Simulation summary

BaAgSbSe3(010) slab in P2_1/m, no. 11, thickness t = 12.7 Å
functional: HISS+SOC
calculated energy gap: 1.88 eV